DFT results

bare, unpassivated (001) surface of the C54 polymorph of TiSi2, surface Ti atom (bonded to 7 Si, and to F of the adsorbate; level with the adsorbate-free surface's top heavy atom; one of 2 alike) beside reacted octafluorocyclobutane (split into F (on Ti), C4F5 (on Ti) and 2 × F (on Si and Ti)), surface concentration Γ = 0.64 nm⁻² by RPBE ΔSCF on r²SCAN+rVV10 geometries (remark: its lab check passed, but had no case like this; the thin slab distorts; the surface is metastable, as it has a lower form; other products may be lower) => Ti 2p3/2 relative binding energy (substrate line set to zero) 0.65 eV
clean TiN(100) surface, surface Ti atom (bonded to 5 N, and to O of the adsorbate; 0.1 Å above the adsorbate-free surface's top heavy atom; one of 2 alike) beside intact adsorbed O3, surface concentration Γ = 0.86 nm⁻² by PBEsol ΔSCF on r²SCAN+rVV10 geometries (remark: its lab check passed, but had no case like this; at best metastable, as a reacted form is lower) => Ti 2p3/2 relative binding energy (substrate line set to zero) 0.38 eV